| Crystal | Space group | Method | Result |
|---|---|---|---|
| AlIn4As5 | I-4m2 | TASK | calculated band gap 1.0 eV |
| WTi | P21/m | MACE-MPA-0 (machine-learned potential) | average volume per atom 16 Å³/atom |